Relaxed structures from a DFT study of interstitial C near the interface of SiO2 on 4H-SiC(1-100)

They can include metastable forms and reference structures, such as a clean host or a free molecule. Learned potentials proposed many of the starting structures, and made any amorphous part.

A periodic cell (C81H4O69Si112, charge +2), relaxed in r2SCAN:
266
Lattice="12.3112 0 0 0 10.0772 0 -0.1149 0.7693 25.09" pbc="T T T"
Si 7.622 5.192 0.093
Si 4.494 5.304 0.065
C 4.606 7.215 0.107
Si 10.816 5.157 0.236
C 7.767 7.095 0.166
C 1.5 7.194 0.205
H 3.041 10.045 0.155
Si 1.488 5.305 0.279
C 10.756 7.052 0.324
C 6.04 4.591 0.93
C 9.198 4.547 1.001
Si 6.162 7.813 0.985
Si 0.002 2.66 1.137
Si 6.088 2.704 1.112
Si 3.031 2.798 1.089
Si 3.059 7.778 1.094
Si 9.228 7.794 1.138
Si 12.297 7.774 1.149
C 6.173 9.684 1.128
C 9.203 9.675 1.15
Si 9.212 2.702 1.2
C 0 4.548 1.154
C 3.045 4.694 1.151
C 3.05 9.645 1.179
C 12.245 9.652 1.171
Si 1.507 0.206 2.025
Si 4.596 0.216 2
C 1.541 2.101 2.016
C 4.559 2.115 1.986
Si 7.674 0.18 2.057
Si 10.74 0.193 2.074
C 7.647 2.112 2.075
C 10.755 2.09 2.057
Si 5.896 5.339 2.635
Si 9.388 5.322 2.691
C 6.125 7.176 2.807
Si -0.005 5.21 2.925
Si 3.029 5.263 2.92
C -0.014 7.108 2.918
C 3.056 7.149 2.894
C 9.238 7.155 2.906
C 7.615 4.905 3.224
Si 1.524 2.712 3.804
Si 4.572 2.711 3.776
Si 10.762 2.696 3.818
C 1.517 4.602 3.83
C 4.606 4.615 3.773
C 10.714 4.598 3.794
Si 7.669 7.723 3.799
Si 10.785 7.749 3.832
Si 1.521 7.759 3.814
Si 4.58 7.779 3.778
C 1.509 9.647 3.809
C 7.678 9.619 3.84
C 10.757 9.624 3.837
C 4.593 9.653 3.789
Si 7.677 2.412 3.892
C 7.685 4.275 4.32
Si -0.014 0.193 4.723
Si 3.049 0.197 4.699
C 6.087 2.048 4.717
C -0.018 2.093 4.704
C 3.056 2.095 4.692
Si 6.109 10.221 4.723
C 9.256 2.03 4.75
Si 9.241 10.208 4.751
Si 1.516 5.233 5.614
Si 4.595 5.246 5.578
Si 10.751 5.24 5.603
C 1.52 7.127 5.595
C 4.608 7.135 5.559
C 7.68 7.099 5.596
C 10.755 7.123 5.599
Si 7.685 5.262 5.909
Si -0.022 2.71 6.492
Si 3.05 2.711 6.477
Si 6.12 2.685 6.502
Si 9.236 2.683 6.539
C 3.067 4.602 6.484
C 6.09 4.582 6.524
C 12.277 4.6 6.49
Si -0.016 7.748 6.509
Si 3.061 7.749 6.487
Si 6.129 7.746 6.492
Si 9.233 7.744 6.514
C -0.02 9.635 6.494
C 3.054 9.637 6.474
C 6.138 9.626 6.49
C 9.224 9.622 6.517
C 9.265 4.583 6.562
C 4.587 2.074 7.343
C 1.508 2.086 7.36
C 7.673 2.077 7.367
C 10.772 2.083 7.415
Si 1.516 10.267 7.386
Si 4.587 10.257 7.374
Si 7.68 10.256 7.393
Si 10.771 10.262 7.417
Si -0.037 5.23 8.296
Si 3.06 5.227 8.292
Si 6.106 5.229 8.308
Si 9.245 5.232 8.348
C -0.03 7.122 8.287
C 3.07 7.121 8.267
C 6.149 7.116 8.254
C 9.223 7.12 8.283
Si 1.496 2.7 9.144
Si 4.594 2.701 9.11
C 7.664 4.596 9.122
C 4.602 9.617 9.132
Si 7.672 2.706 9.155
Si 10.769 2.71 9.219
C 1.5 4.59 9.152
C 4.599 4.59 9.195
C 10.755 4.603 9.247
Si 1.522 7.746 9.165
Si 4.623 7.735 9.162
Si 7.683 7.75 9.175
Si 10.746 7.752 9.208
C 1.51 9.632 9.158
C 7.687 9.634 9.155
C 10.767 9.639 9.187
C 3.056 2.047 9.93
C 6.116 2.071 9.975
C 9.207 2.081 10.038
Si 3.065 10.228 10.03
Si 6.134 10.264 10.016
C -0.001 2.098 10.124
Si -0.011 10.272 10.104
Si 9.226 10.274 10.068
Si 1.493 5.238 10.935
Si 7.653 5.237 10.884
C 1.527 7.128 10.936
C 4.669 7.113 10.939
C 7.688 7.134 10.948
Si 4.648 5.221 11.019
C 10.722 7.152 11.007
Si 10.736 5.26 11.06
Si 3.042 2.7 11.636
Si 6.072 2.675 11.741
Si 9.219 2.685 11.823
C 3.036 4.588 11.764
C 9.131 4.563 11.8
Si 3.115 7.699 11.793
Si -0.018 7.769 11.826
Si 6.178 7.802 11.849
C 3.08 9.569 11.805
C 6.144 9.674 11.775
C 9.228 9.694 11.848
C 6.211 4.549 11.88
C -0.028 4.652 11.946
Si 9.184 7.819 11.895
C -0.011 9.629 11.889
Si -0.003 2.757 11.955
C 4.521 2.087 12.606
C 7.611 2.113 12.649
C 1.619 2.049 12.669
C 10.745 2.087 12.733
Si 1.574 10.223 12.708
Si 4.597 10.275 12.674
Si 7.655 10.325 12.694
Si 10.77 10.291 12.807
O 8.701 4.94 13.169
O 3.288 6.925 13.24
O -0.053 7.11 13.323
Si 2.995 5.335 13.48
O 6.386 7.483 13.467
O 8.976 7.554 13.517
Si 7.159 4.444 13.558
Si 0.092 5.512 13.637
H 10.676 2.474 13.761
O 7.31 2.827 13.901
O 2.131 2.523 13.965
H 4.632 9.81 14.074
Si 3.776 2.771 14.151
O 1.569 5.247 14.221
O 1.721 9.711 14.23
O 7.612 9.707 14.201
O 4.019 4.399 14.334
Si 7.656 8.077 14.352
O 10.823 9.812 14.365
O 11.363 5.088 14.786
O 6.655 5.119 14.895
O 4.219 2.068 15.506
O 2.789 7.742 15.741
Si 1.753 8.996 15.68
O 7.643 7.79 15.938
Si 11.182 9.401 15.9
O 0.229 8.511 15.967
O 10.991 3.1 16.438
Si 11.308 4.686 16.355
Si 6.097 5.166 16.413
O 5.067 6.416 16.455
O 9.945 8.664 16.595
O 11.5 0.615 16.795
Si 3.98 7.531 16.837
O 2.267 10.102 16.758
Si 4.189 2.838 16.936
O 5.473 3.789 16.984
O 2.937 3.855 17.064
O 0.429 4.938 17.108
O 10.099 5.47 17.062
O 4.611 9.032 17.111
Si 8.498 8.348 17.24
O 7.397 5.282 17.316
Si 11.673 2.04 17.455
O 0.911 2.431 17.701
Si 3.57 10.155 17.735
Si 1.512 3.933 17.803
O 7.758 9.645 17.93
O 4.15 1.578 17.957
Si 8.796 5.549 18.018
O 3.238 7.098 18.218
O 8.677 7.157 18.36
O 11 2.152 18.914
O 8.925 4.379 19.155
O 3.158 9.592 19.202
O 1.784 4.353 19.34
Si 8.008 10.225 19.455
Si 3.315 8.013 19.552
O 9.582 9.807 19.578
O 7.88 1.803 19.743
O 4.798 7.78 20.149
Si 8.562 3.249 20.288
O 11.677 8.155 20.324
O 7.003 9.346 20.441
Si 11.261 2.159 20.51
O 2.075 7.591 20.476
Si 10.664 9.385 20.693
Si 1.173 4.34 20.828
O 0.177 3.082 20.995
Si 0.591 7.338 21.043
Si 6.111 8.094 21.022
O 11.534 10.717 21.021
O 9.884 2.771 21.104
O 0.359 5.733 21.054
O 6.954 6.71 21.191
O 7.775 4.186 21.406
O 2.405 4.128 21.903
O 9.659 9 21.903
Si 7.801 5.66 22.092
O 9.243 6.43 22.346
O 5.52 8.367 22.51
O 0.599 7.897 22.558
Si 9.375 7.913 23.017
O 2.934 8.978 23.073
Si 2.709 4.499 23.432
O 7.282 5.492 23.645
Si 1.403 8.802 23.596
Si 4.473 8.957 23.554
O 4.044 5.447 23.669
O 0.779 10.32 23.665
O 4.952 10.526 23.717
O 7.647 0.908 23.827
O 10.501 0.889 23.867
O 1.43 5.406 23.887
H 10.809 5.515 23.92
O 8.008 8.276 23.878
O 10.651 8.161 24.006
Si 6.173 1.14 24.51
Si 11.993 1.053 24.532
O 2.871 3.274 24.539
Si 9.072 1.219 24.555
O 5.986 2.75 24.729
O -0.089 2.672 24.75
O 9.063 2.836 24.797

A periodic cell (C81H4O69Si112, charge +2), relaxed in r2SCAN:
266
Lattice="12.3112 0 0 0 10.0772 0 -0.1149 0.7693 25.09" pbc="T T T"
Si 7.619 5.264 0.104
Si 4.5 5.373 0.102
C 4.604 7.279 0.123
C 1.496 7.234 0.209
C 7.763 7.163 0.166
H 3.031 10.078 0.159
Si 10.799 5.238 0.268
Si 1.484 5.343 0.282
C 10.751 7.127 0.336
Si 6.017 2.826 1.004
C 9.189 4.646 1.026
C 6.048 4.687 0.964
Si 6.165 7.865 1.008
Si -0.003 2.702 1.134
Si 3.019 2.84 1.087
Si 9.264 2.827 1.119
C 12.303 4.586 1.148
Si 3.053 7.816 1.104
C 6.179 9.771 1.145
C 3.04 4.731 1.153
Si 9.214 7.839 1.163
Si 12.297 7.813 1.159
C 3.045 9.683 1.185
C 12.241 9.691 1.179
C 9.182 9.754 1.175
Si 1.503 0.239 2.031
Si 4.586 0.261 2.003
C 1.534 2.132 2.015
C 4.567 2.16 1.972
C 7.605 2.397 2.001
Si 10.737 0.232 2.081
Si 7.667 0.274 2.079
C 10.728 2.131 2.053
Si 6.053 5.335 2.752
Si 9.24 5.309 2.797
C 6.145 7.216 2.817
Si 12.293 5.223 2.924
Si 3.042 5.278 2.921
C -0.014 7.118 2.915
C 3.052 7.162 2.891
C 9.215 7.185 2.919
C 7.65 3.282 3.175
C 7.625 4.652 3.576
Si 1.525 2.734 3.806
Si 4.575 2.737 3.776
Si 10.762 2.72 3.827
C 1.516 4.617 3.824
C 4.615 4.632 3.768
C 10.703 4.612 3.785
Si 10.783 7.733 3.825
Si 1.519 7.763 3.815
Si 4.579 7.769 3.769
Si 7.667 7.763 3.803
C 4.567 9.645 3.779
C 10.781 9.609 3.828
C 1.508 9.656 3.807
C 7.68 9.763 3.893
Si 7.704 1.92 4.225
Si -0.004 0.197 4.726
Si 3.037 0.203 4.701
C -0.014 2.099 4.697
C 3.057 2.102 4.683
C 6.008 1.966 4.795
Si 6.011 10.173 4.787
Si 9.344 10.15 4.826
C 9.369 1.937 4.856
Si 7.667 5.176 5.536
Si 1.511 5.231 5.61
Si 4.591 5.229 5.566
Si 10.744 5.221 5.585
C 1.516 7.126 5.593
C 4.601 7.123 5.552
C 7.672 7.092 5.552
C 10.754 7.108 5.593
C 6.128 4.566 6.431
Si -0.024 2.704 6.494
Si 3.049 2.706 6.478
Si 6.108 2.686 6.529
C 3.061 4.595 6.479
C 9.207 4.564 6.453
C 12.271 4.592 6.484
Si -0.023 7.737 6.506
Si 3.06 7.739 6.483
Si 6.132 7.698 6.487
Si 9.218 7.689 6.509
C -0.024 9.629 6.494
C 3.051 9.632 6.473
C 6.127 9.577 6.519
Si 9.25 2.681 6.577
C 9.227 9.565 6.553
C 7.672 2.049 7.368
C 1.506 2.075 7.357
C 4.578 2.062 7.358
C 10.78 2.069 7.439
Si 4.578 10.24 7.391
Si 7.676 10.224 7.404
Si 10.773 10.243 7.437
Si 1.513 10.258 7.389
Si 6.13 5.199 8.239
C 6.149 7.084 8.244
Si 3.059 5.214 8.283
Si 9.209 5.2 8.274
Si 12.266 5.216 8.286
C -0.035 7.109 8.283
C 3.066 7.109 8.262
C 9.213 7.084 8.273
Si 1.493 2.688 9.145
Si 4.588 2.69 9.115
C 1.495 4.578 9.145
C 7.659 4.566 9.097
C 4.596 9.596 9.138
Si 7.668 2.682 9.158
Si 10.77 2.698 9.228
C 4.612 4.577 9.162
C 10.732 4.587 9.209
Si 1.518 7.732 9.161
Si 4.623 7.711 9.155
Si 7.679 7.72 9.168
Si 10.736 7.726 9.2
C 1.506 9.62 9.158
C 7.683 9.607 9.161
C 10.764 9.616 9.195
C 3.051 2.032 9.932
C 6.111 2.05 9.975
C 9.204 2.06 10.039
Si 3.06 10.212 10.033
Si 6.129 10.243 10.02
C -0.002 2.084 10.13
Si -0.014 10.257 10.109
Si 9.223 10.253 10.073
Si 1.488 5.223 10.926
Si 7.648 5.215 10.859
C 1.523 7.114 10.931
C 4.667 7.097 10.933
C 7.684 7.112 10.943
Si 4.652 5.205 10.994
Si 10.723 5.244 11.033
C 10.715 7.135 11
Si 3.037 2.686 11.636
Si 6.068 2.659 11.738
C 3.037 4.574 11.748
Si 9.215 2.669 11.82
C 9.125 4.544 11.781
Si 3.112 7.684 11.787
Si -0.024 7.754 11.82
Si 6.176 7.783 11.846
C 3.075 9.554 11.806
C 6.14 9.657 11.777
C 6.208 4.532 11.863
C -0.039 4.638 11.929
Si 9.178 7.799 11.894
C -0.015 9.614 11.892
C 9.224 9.676 11.852
Si -0.007 2.744 11.956
C 4.518 2.072 12.606
C 7.607 2.1 12.648
C 1.616 2.036 12.672
C 10.74 2.074 12.733
Si 1.57 10.208 12.709
Si 4.593 10.259 12.675
Si 7.651 10.311 12.695
Si 10.767 10.277 12.811
O 8.697 4.932 13.148
O 3.285 6.912 13.236
O -0.06 7.097 13.317
Si 7.157 4.438 13.543
Si 2.993 5.321 13.465
O 6.384 7.471 13.467
O 8.972 7.541 13.519
Si 0.083 5.498 13.623
H 10.67 2.461 13.76
O 7.307 2.823 13.896
O 2.131 2.506 13.969
Si 3.775 2.759 14.149
H 4.627 9.797 14.076
O 1.563 5.227 14.198
O 1.719 9.696 14.23
O 7.608 9.698 14.202
O 4.016 4.389 14.325
Si 7.653 8.068 14.353
O 10.825 9.81 14.373
O 11.362 5.081 14.783
O 6.653 5.117 14.879
O 4.222 2.067 15.507
Si 1.754 8.991 15.684
O 2.789 7.735 15.751
O 7.641 7.795 15.943
Si 11.183 9.407 15.911
O 0.229 8.514 15.98
O 10.998 3.106 16.445
Si 11.318 4.692 16.355
Si 6.108 5.165 16.402
O 5.074 6.415 16.457
O 9.942 8.675 16.604
O 11.503 0.622 16.807
Si 3.986 7.529 16.84
O 2.274 10.105 16.752
Si 4.199 2.841 16.935
O 5.487 3.789 16.978
O 2.951 3.863 17.072
O 0.442 4.943 17.101
O 10.117 5.483 17.072
O 4.616 9.031 17.108
Si 8.494 8.36 17.244
O 7.417 5.279 17.293
Si 11.684 2.049 17.46
O 0.924 2.438 17.7
Si 3.577 10.158 17.728
Si 1.523 3.942 17.804
O 7.758 9.658 17.94
O 4.162 1.58 17.955
Si 8.804 5.559 18.014
O 3.253 7.1 18.228
O 8.671 7.164 18.361
O 11.019 2.179 18.923
O 8.925 4.398 19.16
O 3.16 9.602 19.196
O 1.787 4.369 19.342
Si 8.015 10.247 19.461
Si 3.322 8.026 19.555
O 9.592 9.834 19.576
O 7.89 1.826 19.757
O 4.805 7.806 20.158
Si 8.572 3.274 20.3
O 11.684 8.183 20.323
Si 11.277 2.188 20.519
O 2.083 7.611 20.484
O 7.012 9.371 20.452
Si 10.674 9.415 20.692
Si 1.186 4.369 20.834
O 11.546 0.667 21.027
O 0.194 3.108 21.013
Si 0.595 7.365 21.046
Si 6.115 8.122 21.033
O 9.899 2.799 21.111
O 0.363 5.76 21.055
O 6.954 6.738 21.206
O 7.795 4.218 21.424
O 2.426 4.183 21.907
O 9.667 9.04 21.903
Si 7.809 5.696 22.107
O 9.245 6.478 22.36
O 5.518 8.404 22.519
O 0.597 7.93 22.559
Si 9.378 7.963 23.025
O 2.93 9.013 23.077
Si 2.727 4.556 23.439
Si 1.399 8.835 23.599
Si 4.468 8.991 23.562
O 4.063 5.497 23.703
O 7.287 5.536 23.661
O 0.773 10.354 23.669
O 4.947 10.56 23.728
O 7.638 0.966 23.836
O 10.492 0.917 23.885
O 1.44 5.456 23.886
O 8.011 8.344 23.881
H 10.785 5.595 23.952
O 10.65 8.223 24.016
Si 11.99 1.084 24.539
Si 6.159 1.195 24.503
O 2.871 3.317 24.538
Si 9.066 1.265 24.559
O 5.941 2.81 24.664
O -0.102 2.706 24.752
O 9.067 2.892 24.761

A periodic cell (C81H4O69Si112, charge +3, net moment 1 μB), relaxed in r2SCAN:
266
Lattice="12.3112 0 0 0 10.0772 0 -0.1149 0.7693 25.09" pbc="T T T"
C 4.699 7.16 0.144
Si 4.394 5.278 0.152
C 1.56 7.192 0.239
H 3.094 10.03 0.173
Si 1.475 5.307 0.332
C 7.984 6.926 0.337
Si 10.852 5.218 0.367
C 8.305 5.479 0.429
C 10.808 7.081 0.352
C 5.936 4.458 0.926
Si 3.033 2.771 1.13
Si 6.211 7.717 1.146
Si 3.112 7.77 1.139
Si 6.07 2.591 1.16
Si 0.016 2.673 1.174
Si 9.202 2.747 1.242
C 0.005 4.559 1.228
C 3.003 4.669 1.214
C 9.185 4.689 1.245
Si 0.046 7.81 1.162
C 3.091 9.629 1.196
C 6.247 9.607 1.16
C 9.254 9.711 1.191
C 12.287 9.681 1.197
Si 9.358 7.849 1.275
Si 4.631 0.165 2.04
C 4.554 2.06 2.023
Si 1.548 0.211 2.057
Si 7.716 0.203 2.108
Si 10.784 0.238 2.116
C 1.55 2.101 2.051
C 7.651 2.117 2.074
C 10.76 2.142 2.079
Si 6.152 5.215 2.878
C 0.007 7.136 2.931
C 3.097 7.147 2.924
C 6.183 7.102 2.897
Si 0.011 5.238 2.994
Si 3.069 5.261 2.969
Si 9.266 5.295 3.035
C 9.261 7.171 2.995
Si 1.549 2.725 3.839
Si 4.601 2.704 3.817
C 4.629 4.597 3.787
C 7.69 4.613 3.795
Si 1.553 7.768 3.833
Si 4.628 7.753 3.819
C 4.641 9.638 3.818
C 1.545 9.653 3.831
Si 7.687 2.722 3.852
Si 10.778 2.736 3.866
C 1.548 4.616 3.867
C 10.783 4.624 3.874
Si 7.703 7.766 3.851
Si 10.811 7.782 3.875
C 7.707 9.649 3.859
C 10.785 9.664 3.866
Si 0.018 0.212 4.744
Si 3.088 0.195 4.717
Si 6.162 0.202 4.728
C 0.007 2.107 4.725
C 3.079 2.092 4.714
C 6.148 2.096 4.702
C 9.234 2.104 4.729
Si 9.246 0.208 4.755
Si 1.543 5.246 5.643
Si 4.627 5.236 5.593
Si 7.69 5.248 5.611
Si 10.784 5.253 5.647
C 1.547 7.139 5.614
C 4.632 7.13 5.59
C 7.705 7.137 5.608
C 10.791 7.143 5.631
Si 0.004 2.726 6.508
Si 3.078 2.719 6.491
Si 6.157 2.719 6.48
Si 9.242 2.726 6.513
C -0.003 4.615 6.529
C 3.093 4.609 6.502
C 6.156 4.605 6.474
C 9.236 4.616 6.499
Si 0.013 7.765 6.526
Si 3.092 7.757 6.501
Si 6.166 7.762 6.493
Si 9.247 7.766 6.511
C 3.087 9.645 6.491
C 6.168 9.649 6.492
C 0.011 9.651 6.511
C 9.249 9.652 6.515
C 4.624 2.094 7.344
C 1.535 2.095 7.373
C 7.697 2.099 7.37
C 10.783 2.104 7.407
Si 1.547 10.279 7.394
Si 4.626 10.277 7.373
Si 7.706 10.282 7.387
Si 10.789 10.282 7.41
Si -0.009 5.245 8.309
Si 3.09 5.24 8.296
Si 6.151 5.244 8.251
Si 9.236 5.249 8.284
C 0 7.135 8.305
C 3.094 7.133 8.283
C 6.177 7.134 8.255
C 9.243 7.139 8.279
Si 1.526 2.712 9.146
Si 4.622 2.724 9.099
Si 7.692 2.727 9.14
C 7.685 4.612 9.12
C 4.635 9.635 9.137
Si 10.796 2.726 9.195
C 1.528 4.602 9.164
C 4.641 4.612 9.183
C 10.753 4.615 9.231
Si 1.55 7.759 9.176
Si 4.654 7.752 9.156
Si 7.707 7.768 9.16
Si 10.765 7.76 9.195
C 1.542 9.645 9.168
C 10.791 9.65 9.184
C 7.714 9.655 9.157
C 3.089 2.065 9.936
C 6.142 2.092 9.981
C 9.229 2.099 10.038
Si 3.098 10.245 10.028
Si 6.163 10.285 10.014
C 0.019 2.106 10.117
Si 0.015 10.278 10.092
Si 9.255 10.281 10.056
Si 1.523 5.249 10.931
Si 7.653 5.26 10.86
C 4.696 7.138 10.939
C 7.709 7.152 10.94
Si 4.661 5.247 10.998
Si 10.769 5.258 11.032
C 1.552 7.138 10.952
C 10.738 7.15 11.001
Si 3.066 2.719 11.637
Si 6.07 2.704 11.725
Si 9.28 2.674 11.793
C 3.064 4.606 11.766
C 9.105 4.581 11.844
Si 3.142 7.718 11.797
Si 0.002 7.764 11.833
Si 6.203 7.819 11.842
C 3.113 9.588 11.805
C 6.176 9.707 11.787
C 9.26 9.703 11.842
Si 0.026 2.761 11.931
C -0.01 4.65 11.927
C 6.222 4.575 11.887
Si 9.21 7.823 11.877
C 0.013 9.63 11.879
C 4.542 2.11 12.63
C 1.639 2.059 12.663
C 7.61 2.145 12.673
C 10.765 2.088 12.73
Si 1.598 10.23 12.69
Si 4.62 10.294 12.686
Si 7.708 10.316 12.7
Si 10.808 10.284 12.795
O 8.723 4.919 13.186
O 3.329 6.945 13.244
O 12.243 7.093 13.326
Si 3.022 5.36 13.478
O 6.416 7.475 13.457
O 9.004 7.53 13.495
Si 7.125 4.504 13.554
Si 0.111 5.494 13.618
H 10.7 2.48 13.755
O 7.438 2.867 13.872
O 2.131 2.531 13.963
H 4.66 9.829 14.087
Si 3.769 2.79 14.171
O 1.592 5.269 14.206
O 1.731 9.706 14.203
O 7.661 9.696 14.202
Si 7.691 8.06 14.337
O 10.845 9.809 14.347
O 4.026 4.417 14.35
O 11.401 4.967 14.736
O 6.631 5.099 14.922
O 4.19 2.098 15.539
O 2.818 7.762 15.724
Si 1.768 9.001 15.653
O 7.677 7.738 15.91
O 0.253 8.495 15.944
Si 11.213 9.393 15.879
Si 11.307 4.654 16.324
O 10.947 3.088 16.523
Si 6.071 5.168 16.451
O 5.056 6.427 16.514
O 9.972 8.657 16.562
O 2.265 10.137 16.703
O 11.535 0.61 16.76
O 10.075 5.514 16.889
Si 3.95 7.536 16.874
Si 4.154 2.85 16.981
O 5.448 3.793 17.021
O 2.916 3.878 17.149
O 0.405 4.933 17.106
Si 8.534 8.317 17.2
O 4.573 9.029 17.2
O 7.382 5.275 17.337
Si 11.668 2.005 17.489
O 0.892 2.435 17.736
O 7.764 9.611 17.846
Si 3.508 10.168 17.751
Si 1.471 3.944 17.851
Si 8.836 5.54 17.922
O 4.115 1.579 17.99
O 3.128 7.097 18.209
O 8.731 7.134 18.321
O 11.005 1.994 18.957
O 9.079 4.321 18.985
O 2.967 9.611 19.179
O 1.665 4.362 19.401
Si 7.932 10.218 19.36
O 7.852 1.801 19.538
Si 3.127 8.034 19.534
O 9.464 9.748 19.643
Si 8.558 3.213 20.076
O 4.599 7.851 20.168
O 6.828 9.432 20.315
O 1.885 7.588 20.438
O 11.488 8.08 20.497
Si 11.18 2.082 20.561
O 6.888 6.785 20.841
Si 10.479 9.323 20.813
Si 1.068 4.3 20.895
Si 5.988 8.153 20.897
O 9.778 2.748 21.044
O 7.646 4.191 21.042
O 0.089 3.019 21.052
Si 0.467 7.301 21.135
O 0.257 5.691 21.171
O 11.35 10.653 21.162
Si 7.58 5.641 21.725
O 2.316 4.095 21.958
O 9.4 8.893 21.964
O 8.939 6.307 22.384
O 5.555 8.289 22.462
O 0.59 7.885 22.64
O 6.63 5.306 23.067
Si 9.173 7.782 23.073
O 2.991 8.915 23.104
Si 2.635 4.478 23.481
Si 1.454 8.792 23.631
Si 4.543 8.876 23.56
O 3.939 5.474 23.73
O 0.831 10.316 23.699
O 5.04 10.436 23.717
O 7.725 0.87 23.862
O 10.549 0.918 23.909
O 1.355 5.37 23.956
O 7.815 8.035 24.027
O 10.463 8.088 24.029
H 10.643 5.486 24.077
Si 6.237 1.048 24.539
Si 12.051 1.075 24.562
Si 9.127 1.259 24.6
O 2.867 3.259 24.577
Si 6.9 5.43 24.595
O 6.013 2.669 24.748
O -0.054 2.698 24.777
O 9.063 2.904 24.812
